{"formula": "MgTi2O5", "sg": "C2/c", "xc": "HSE06", "calculated VBM–CBM gap [eV]": 4.35, "lab value": "MgTi2O5 (Cmcm): band gap 3.6 eV (298 K)"}
{"formula": "Fe7Al4Ge6", "sg": "Im-3m", "xc": "r2SCAN", "volume-normalised absorption cross-section of a small spherical particle in water over 400–700 nm [μm²/μm³]": 11, "volume-normalised absorption cross-section of a small spherical particle in water over 700–1350 nm [μm²/μm³]": 3.6}
{"formula": "NaSrNb₂O₆F", "sg": "I4̄m2", "xc": "r2SCAN", "electric field gradient V_zz at Na [×10²¹ V/m²]": 0.30, "η_Q(Na)": 0.00, "absolute value of the nuclear quadrupole coupling constant of sodium [MHz]": 0.761, "Na NQR frequency ν_NQR (highest line) [MHz]": 0.381, "electric field gradient V_zz at Sr [×10²¹ V/m²]": -2.73, "η_Q(Sr)": 0.00}
{"formula": "K₂U₂VSe₆", "sg": "C2/m", "xc": "r2SCAN+rVV10", "electron density-of-states effective mass [m₀]": 2.0, "effective density of states at the conduction band edge at 300 K [cm⁻³]": 7e+19, "E(next same-spin CB) − E(lowest CB) [eV]": 0.11, "exchange splitting between the conduction band minima of the two spin channels [eV]": 1.11, "effective mass of a hole (m*_h) [m₀]": 2.0, "effective hole mass for density of states calculations [m₀]": 3.4}
{"formula": "Ba₂AgZn₃", "sg": "Fmmm", "xc": "r2SCAN", "mean net atomic charge of Ba from Bader analysis [e]": 1.19, "mean net atomic charge of Ag from Bader analysis [e]": -0.83, "mean net atomic charge of Zn from Bader analysis [e]": -0.52}
{"formula": "MoZnGa₂", "sg": "I4/mmm", "xc": "r2SCAN", "average QTAIM atomic volume of Mo [Å3]": 16.6, "average QTAIM atomic volume of Zn [Å3]": 12.8, "average QTAIM atomic volume of Ga [Å3]": 14.4}
{"formula": "Ni₄InSe₈", "sg": "F4̄3m", "xc": "r2SCAN", "stiffness matrix element C11 [GPa]": 79.3, "stiffness matrix element C12 [GPa]": 51.0, "stiffness matrix element C44 [GPa]": 33.7}
{"formula": "Sr(NH2)2", "sg": "I41/amd", "xc": "r2SCAN", "CBM effective mass [m₀]": 0.47}
{"formula": "MoCo₂Rh", "sg": "Amm2", "xc": "r2SCAN", "mean net atomic charge of Mo from Bader analysis [e]": 0.78, "mean net atomic charge of Co from Bader analysis [e]": -0.08, "mean net atomic charge of Rh from Bader analysis [e]": -0.62}
{"formula": "Y₅Sc₄In₄", "sg": "I4/m", "xc": "r2SCAN", "ΔH_f [eV/atom]": -0.42}
{"formula": "ZrCu₅Al₇", "sg": "Imm2", "xc": "r2SCAN", "electronic density of states at the Fermi level N(E_F) [per eV per atom]": 0.22}
{"formula": "Ba₂MgSnTe₅", "sg": "Cmc2₁", "xc": "r2SCAN+rVV10", "energy above the convex hull [meV atom⁻¹]": 38, "cohesive energy of the solid [eV/atom]": 3.69, "calculated density [g/cm^3]": 5.43, "E_form (SOC) [eV/atom]": -1.212}